Computed values

compound  system  method  remark  result
fluorinated HfO₂(001) (monoclinic), 7.6 bridging F nm⁻², after adsorption of 7.6 HF nm⁻²  1.05 nm² cell  r²SCAN+rVV10  a rebuilt layer, which a real surface needn't reach; the starting surface has a lower form  mean Bader charge (added H bonded to 1 O) 0.65 e; mean H-O bond length (added H bonded to 1 O) 0.972 Å
gaseous Rh(NMe2)3⁺  doublet, cation of: tris(dimethylamido)rhodium  ωB97X-D3(BJ)  a structure keeps a stray imaginary mode  Rh-N distance (center to ligand) 1.828 Å; N-Rh-N angle 120 degrees
ZnF2(110)  reaction Zn* + 2 F* + 2 CO(g) → Zn vacancy + ZnF2(CO)2(g) at a top Zn atom (originally bonded to 5 F), 1.65 nm² cell  ωB97M-V//r²SCAN+rVV10  not checked against measurements  overall reaction energy per atom removed 3.49 eV
adlayer of atomic Ti on Si/Ti-terminated C54-TiSi2(131) (axes a < b < c)  1.11 nm² cell  r²SCAN+rVV10//rev-vdW-DF2  not checked against measurements  mean formation energy per adsorbate (0.9 per nm², against Ti(s)) 0.21 eV
In–O bond cleavage in In(OH)₂(H₂O)-OIn(OH)₂(H₂O) (a cluster model of In₂O₃) by aqueous NH₂OH attacking through its O atom  3 further explicit waters, etchant at 1 mol/L, a path on which the metal first binds the new group  PBE0-D3(BJ)/SMD//B3LYP-D4  this method missed its lab check; the change with temperature is unreliable; the metal has fewer neighbors than in many solids, so may react far more easily than its film; the metal may hold too few waters; ωB97M-V's barriers on metals are below measured ones; forms with a further bridge, which can be much lower, were left out  log10 of the Eyring rate per bond in s⁻¹ (80 °C, 1 mol/L of etchant) 6.0
(100) face of Si₀.₅Ge₀.₅, 2×1 reconstructed and covered with one hydrogen per dimer atom, after gaining 4.9 HCl units per square nanometer  recoil ejection of GeH2 from the surface, kick along the outward normal to the group GeH2 as a whole, which has 1 Ge-Si and 1 Ge-Ge bonds to the surface and whose Ge lies 3.36 Å below the highest atom, 1.22 nm² cell at 0 K  r²SCAN+rVV10 on r²SCAN geometries  not checked against measurements  frozen-atom removal energy (to take neutral GeH2 far away with every atom frozen) 4.64 eV
baddeleyite (zirconium oxide)  O–Si defect pair (Oᵢ–Si_Zr), in its lowest form at each charge  r²SCAN  not checked against measurements  lowest principal value of the elastic dipole (positive if it expands the crystal) (charge -2, Fermi level at the valence band top) -14.0 eV; middle principal value of the elastic dipole (positive if it expands the crystal) (charge -2, Fermi level at the valence band top) -4.0 eV; highest principal value of the elastic dipole (positive if it expands the crystal) (charge -2, Fermi level at the valence band top) 9.9 eV
N dangling bond (backed by three Ga) with added F near the interface of Al2O3 on GaN(0001)  1.3 Å into the GaN from interface 2, the N face, (000-1), of GaN against Al2O3  HISS  one site in one model; a lower structure may be missing; the passivant doesn't stay bonded at the defect; the defect moves or rebonds away from this site; the same calculation in HSE06 missed its lab check  transition level above valence band of GaN (0/-1) 1.64 eV; transition level above valence band of GaN (-1/-2) 2.47 eV